A surface Si atom (bonded to 3 Co and 2 Si, and to 2 O of the adsorbate; 0.1 Å above the adsorbate-free surface's top heavy atom) beside intact adsorbed O3 on bare CoSi2(111), ending in a Si-Co-Si trilayer (coverage 0.91 per nm²) was studied in r²SCAN on r²SCAN+rVV10 geometries (remark: at best metastable, as a reacted form is lower), where its Si Bader charge (ground state) equals 1.57 e and its Bader charge on core-ionised Si, counting the hole's positive charge equals 0.80 e.
Within transition-state theory on HSE06-D3(BJ)//r²SCAN+rVV10, the reaction C5H7O2* + H2O → Hacac + OH* at a full inhibitor layer of acetylacetone (enol) (bound by Hacac + OH* → C5H7O2* + H2O; 3.1 per nm²) on amorphous Ta2O5 with 4.7 OH per 100 Å² of surface (10 Pa gas pressure, 1.27 nm² cell) (remark: r2SCAN+rVV10 missed its lab check on layers' densities and losses; one patch of a glass that a learned potential made; the slab has a lower form; the top comes before the co-reactant splits; with estimated vibrations) is found to have an E_a(from adsorbed state, 250 °C) in the Arrhenius rate law of 0.47 eV, a log10 of the first-order rate constant for reaction of the adsorbed species, in s⁻¹, at 250 °C of 7.5, a base-10 logarithm of the reverse rate coefficient in s⁻¹ at 250 °C of 9.3 and a log10 of the reactive sticking coefficient at 250 °C of -6.3.
CaNi12B6 (R-3m) (r2SCAN structure) was studied in r²SCAN + Boltzmann transport with a constant relaxation time (remark: this method missed its lab check on Hall coefficients for a constant mean free path), where its ordinary R_H at 295 K (H ∥ a, low-field limit, negative if electron-like) equals -0.693 ×10⁻¹⁰ m³/C, its ordinary Hall coefficient R_0 in the low-field limit (T = 295 K, H ∥ c, negative for electrons) equals 0.432 ×10⁻¹⁰ m³/C and its 295 K ordinary Hall coeff. (low field, avg. over directions, − for electrons, + for holes) equals -0.318 ×10⁻¹⁰ m³/C.
Within r²SCAN+rVV10, one Zn atom on suspended single-layer 1T-ZrS2 with a closest-spaced pair of V_S, one per face (adsorption configuration, supercell of 46 atoms excluding the adatom) is found to have a HOMO energy relative to the vacuum level on the atom's side of -5.12 eV and an E_LUMO vs. vacuum level on the side with the atom of -4.96 eV.
The band of the symmetric Ge-H stretch of GeH3 bonded to Ge (one mode per cell) at the reacting site after the step GeH4(g) + Cl* → GeH3* + HCl(g) (at a surface Ge atom next to Si) on Cl-terminated Si(001)-(2×1) (2.4 nm² per periodic cell) was studied in rev-vdW-DF2 (remark: the product may have lower forms), where its d_avg of the bonds involved in the stretching mode equals 1.534 Å.
a single Cu adatom on TiN(111), with a full layer of O in the places of the next N, and H on one O in three was studied in r²SCAN+rVV10 (remark: the adatom is only metastable, as it can react with the surface; an idealized termination), where its d_min(adatom–O) at the saddle point of the lowest-energy hopping path equals 1.89 Å, its perpendicular height at the transition state for the most favourable hop, referenced to the clean surface's highest atom equals 0.59 Å, its Bader charge at the transition state of the lowest-barrier hop equals 0.25 e and its magnitude of the adatom's Hirshfeld magnetic moment (spin only) at the easiest hop's transition state equals 0.54 μB.
the cleavage of adsorbed SiBrCl2 into adsorbed SiCl2 and one Br adatom on the Si-terminated (021) face of TiSi2 in the C49 structure (lattice constants ordered a < c < b) was studied in rev-vdW-DF2 (remark: this method missed its lab check), where its activation barrier relative to the adsorbed reactant equals 0.45 eV.
Within LAK on r²SCAN geometries, an O atom (bonded to 2 Ga and 1 Zn; 3.11 Å from the defect) at interstitial H (charge +1; as a hydroxyl; nearest metals Ga at 2.3 Å, Ga at 2.4 Å, Zn at 2.4 Å, Ga at 2.7 Å and Ga at 2.8 Å) in a-GaZnO (Ga:Zn = 5:1) (remark: such values missed their lab check; a learned potential made the glass) is found to have a nuclear quadrupole coupling constant C_Q of ¹⁷O of 5.44 MHz.
Within B3LYP-D4/C-PCM, the first transition state in the aqueous cleavage of the Si-Si bond of SiH2(OH)-Si(SiH3)(GeH3)2 (a cluster model of SiGe) by HF2⁻ (3 further explicit waters, etchant at 1 mol/L, associative path; at this point: Si-F forms and 2 H transfers) is found to have a Si–Si distance to the leaving group of 2.345 Å, an imaginary-mode frequency ν_i (magnitude) of 193 cm⁻¹, an internuclear distance of the nascent Si–F bond of 2.379 Å and a ∠(incoming group···central atom–leaving group) of 80 degrees.
The ligand transfer F* + BCl3 → Cl* + BFCl2, which hands Cl to a top Al atom (originally bonded to 5 F) on α-AlF3(01-12) at the pentacoordinated surface site (1.92 nm² slab cell) was studied in r²SCAN+rVV10 (remark: the saddle may be that of another motion), where its r(Cl-Al) at the TS, bond formed equals 2.18 Å, its r(B-F) at the TS, bond formed equals 1.38 Å, its r(B-Cl) at the TS, bond broken equals 3.17 Å, its r(F-Al) at the TS, bond broken equals 1.95 Å and its ω_imag at the TS, lower bound on its absolute value equals 25 cm⁻¹.
YNi2Al3 (P6/mmm, hexagonal) (geometry optimized at the r²SCAN level) was studied in PBEsol, where its specific Sharvin conductance, (0001) plane equals 0.463 ×10¹⁵ S/m², its specific Sharvin conductance, (10-10) plane equals 0.391 ×10¹⁵ S/m², its specific Sharvin conductance, (11-20) plane equals 0.389 ×10¹⁵ S/m² and its specific Sharvin conductance, (10-11) plane equals 0.472 ×10¹⁵ S/m².
the gas-phase dissociative electron attachment e⁻ + InMe2(NCO) → InMe2⁻ + NCO was studied in ωB97M-V//ωB97X-D3(BJ) (remark: not checked against measurements), where its thermochemical onset at 0 K equals 2.95 eV.
Within ωB97M-V//ωB97X-D3(BJ), the gas-phase dissociative electron attachment e⁻ + ZnEtI → ZnEt⁻ + I (remark: not checked against measurements) is found to have a thermochemical onset at 0 K of 2.60 eV.
gaseous MoMeCl2 (name: dichloro(methyl)molybdenum) was studied in CCSD(T)//ωB97X-D3(BJ) (remark: not checked against measurements), where its vertical IP equals 8.57 eV, its ionization energy (adiabatic) equals 8.39 eV, its vertical electron affinity equals 1.44 eV, its EA (adiabatic) equals 2.14 eV and its anion VDE equals 2.65 eV.
Within DD-PBE0, N_O in amorphous In-Ga-Zn-O (In:Ga:Zn = 4:2:3) (first shell of the O site before the defect is introduced: Zn at 1.90 Å, In at 2.05 and 2.19 Å) (remark: a learned potential made the glass; not checked against measurements, and a related check on crystals missed; a single hole may be bound too weakly; one site in one model; may include the glass's own relaxation) is found to have a (+1/0) charge transition level below the CBM of 0.83 eV, a (0/-1) charge transition level below the CBM of 1.01 eV, a (+1/0) charge transition level above the VBM of 2.27 eV and a (0/-1) charge transition level above the VBM of 2.08 eV.
Be-Sn co-doped wurtzite AlN with 16.7% Be and 16.7% Sn on the cation sites (zero stress, one Al32Be8Sn8N48 special quasirandom structure (SQS), single-domain) was studied in LDA (remark: not checked against measurements), where its stiffness tensor element c11 equals 352 GPa, its stiffness tensor element c12 equals 130 GPa, its stiffness tensor element c13 equals 108 GPa, its stiffness tensor element c33 equals 340 GPa and its stiffness tensor element c44 equals 99 GPa.
the tetragonal polymorph of Hf0.5Zr0.5O2 (P42/nmc) (ε_xx = ε_yy = -1% referred to the polar phase's (001) plane, this phase's own lowest-energy orientation, one SQS realization, Hf16Zr16O64) was studied in r2SCAN (remark: the same calculation in r2SCAN+rVV10 missed its lab check), where its energy referenced to the polar Pca21 film equals 57.0 meV per formula unit.
The recoil ejection of C from the surface of bare 4H-SiC(11-20) (PKA: outermost C with 3 C–Si bonds to the surface, E_PKA = 10.97 eV, direction: outward normal, cell: 1.07 nm², temperature: 0 K, one trajectory) was studied in r²SCAN molecular dynamics, where its normal component of the C kinetic energy after 4.13 fs equals 9.79 eV, its normal component of the C kinetic energy after 8.68 fs equals 7.26 eV, its normal component of the C kinetic energy after 13.15 fs equals 4.86 eV, its normal component of the C kinetic energy after 19.85 fs equals 2.80 eV, its normal component of the C kinetic energy after 27.96 fs equals 1.75 eV and its normal component of the C kinetic energy after 39.42 fs equals 0.90 eV.
Within r²SCAN+rVV10, NEt3 adsorbed on amorphous SiO2 with 4.1 Si-CH3 per nm² (coverage 0.69 per nm², intact) (remark: one small patch, and a learned potential made the glass) is found to have a total Bader charge summed over the adsorbate atoms, net of nuclear charge of 0.03 e and an E_vac(after adsorption) − E_vac(before adsorption) of 0.03 eV.
the gas-phase reaction Pd(dmamp)2 → Pd(dmamp) + dmamp (dmamp: 1-dimethylamino-2-methyl-2-propoxo) was studied in a collision-limit estimate on r²SCAN-D4//PBE0-D3(BJ) (remark: not checked against measurements), where its log10 of an upper bound on the high-pressure rate constant in s⁻¹ at 200 °C equals -20.4, its log10 of an upper bound on the high-pressure rate constant in s⁻¹ at 300 °C equals -12.8 and its log10 of an upper bound on the high-pressure rate constant in s⁻¹ at 400 °C equals -7.5.
An O atom (bonded to 2 Ga and 1 Zn at 1.83 to 2.05 Å) in reduced-density amorphous InGaZnO4 (ρ = 4.75 g cm⁻³) (pristine structure from quench run 6) was studied in LAK on r²SCAN geometries (remark: such values missed their lab check; a learned potential made the glass), where its nuclear quadrupole coupling constant C_Q of ¹⁷O equals 4.70 MHz.
Within r²SCAN+rVV10, AlMe2Cl adsorbed on diamond(100)-(2×1), with one H on each dimer atom (not dissociated, surface concentration 0.99E14 cm-2) is found to have a substrate deformation energy E_def,sub of 0.01 eV, an adsorbate contribution to the deformation energy of 0.03 eV, an interaction energy of adsorbate and substrate frozen in their adsorbed geometries of -0.49 eV and an E_c^nl contribution to E_ads of -0.32 eV.
defect complex of Al_In and H near the interface of amorphous Al2O3 on amorphous In3GaZn2O8 (z = 6.6 Å into amorphous In3GaZn2O8, with z = 0 at interface 1) was studied in r2SCAN (remark: one site in one model; this method missed its lab check), where its bond length O-H (q = +1) equals 1.007 Å, its oxygen–hydrogen harmonic stretching wavenumber, charge state +1 equals 2892 cm⁻¹, its fundamental O-H stretch frequency (anharmonic), charge state +1 equals 2386 cm⁻¹, its harmonic ω(O-D) at charge state +1 equals 2105 cm⁻¹ and its anharmonic fundamental O–²H stretch wavenumber, charge state +1 equals 1852 cm⁻¹.
Within rev-vdW-DF2, CH3N(CH3)CH2C(CH3)O adspecies on the Si termination of NiSi2(111) (remark: this method missed its lab check on binding energies) is found to have a Gibbs free energy change on adsorption (harmonic) at 200 °C and 10 Pa of -0.24 eV, a Gibbs free energy change on adsorption (harmonic) at 300 °C and 10 Pa of 0.10 eV and a Gibbs free energy change on adsorption (harmonic) at 400 °C and 10 Pa of 0.43 eV.
the [CdCl3(OH)(H2O)]²⁻ anion in water (trigonal-bipyramidal geometry, singlet state) was studied in B3LYP-D4/C-PCM with 12 explicit outer waters, where its mean Cd–Cl bond distance equals 2.610 Å, its mean Cd–O(hydroxido) bond length equals 2.193 Å, its mean Cd–O(aqua) distance equals 2.505 Å, its number of solute–H···OH₂ hydrogen bonds to the outer waters equals 3 and its count of accepted hydrogen bonds from outer-sphere water equals 11.
Within ωB97M-V//r²SCAN+rVV10, acetic acid adsorbed on hydroxylated bixbyite In2O3(111), with 3.4 bridging OH per nm² (not dissociated, surface concentration 0.56E14 cm-2) (remark: not checked against measurements; at best metastable, as a reacted form is lower in r2SCAN+rVV10) is found to have an E_slab+ads − E_slab − E_ads,free of -1.15 eV.
Within HSE06, wurtzite GaN:Hf with 12.5% cation-site substitution and 4.17% of cation sites vacant for charge compensation (zero stress, one Ga40Hf6N48 special quasirandom structure (SQS), single-domain) (remark: the same calculation in r2SCAN+rVV10 missed its lab check) is found to have a d33 piezoelectric coefficient of 6.3 pm/V, a d31 piezoelectric coefficient of -2.2 pm/V, a d15 piezoelectric coefficient of -2.8 pm/V and a d33,f of a substrate-clamped film along the c axis of 4.79 pm/V.
Within HSE06 on r²SCAN geometries, an In atom (with a share of the trapped electrons; neighbours O at 2.16, 2.23, 2.34 and 2.62 Å; nearest metal Zn at 2.73 Å; 3.13 Å from the defect) at interstitial H (charge -1; as a hydroxyl; nearest metals Zn at 2.4 Å, Ga at 2.6 Å, Ga at 2.7 Å, Zn at 3.0 Å and Ga at 3.0 Å) in amorphous In-Ga-Zn oxide (In:Ga:Zn = 1:1:2) (remark: such values missed their lab check, which had only other elements; a learned potential made the glass; metals trap two of the electrons, and in HSE06 such forms are almost never as stable as charge +1) is found to have a C_Q (e²qQ/h) of ¹¹⁵In of -430 MHz and an electric field gradient asymmetry parameter of 0.29.
the gas-phase reaction HC3N⁻ → C2H⁻ + CN (parent molecule: cyanoacetylene) was studied in ωB97M-V//ωB97X-D3(BJ) (remark: not checked against measurements), where its dissociation energy (T = 0 K) equals 3.89 eV.
Within LC-ωPBE, a near-interface C dangling bond with three Si neighbours in SiO2 on the polar 4H-SiC surfaces (0.8 Å into the 4H-SiC from interface 2, the C face, (000-1), of 4H-SiC against SiO2, total charge 0, reaction: C• + H2O → C-OH + H) (remark: one path at one site in one model; the released atom ends up bonded, not free; an end point may not be fully relaxed; the path dips below its start; not checked against measurements) is found to have an E_a (forward) of 3.31 eV and an energy difference between final and initial states, E_f − E_i of 2.18 eV.
CF2 adsorbate on non-crystalline HfO2 with an areal density of 6.7 OH groups per nm² (not dissociated, surface concentration 0.84E14 cm-2) was studied in r²SCAN+rVV10 (remark: partly dissociated, with a bond stretched by over 18%; one small patch, and a learned potential made the glass; at best metastable, as a reacted form is lower in r2SCAN+rVV10; a bond of the surface opens), where its total Bader charge summed over the adsorbate atoms, net of nuclear charge equals -0.12 e and its E_vac(after adsorption) − E_vac(before adsorption) equals 0.34 eV.
C at the Ru(0001)/bilayer graphene coincidence interface (substituting on the most open Ru site, one solute atom per 0.82 nm², matched at 13:16 surface cells, rotated by 13.9°, graphene strained by -1% and -1%) was studied in r²SCAN+rVV10 (remark: not checked against measurements; an idealized interface, with no sites tried inside the graphene; the solute relaxes over 1 Å off that site), where its segregation energy relative to an interstitial site in bulk Ru (negative = favorable segregation) equals 0.05 eV.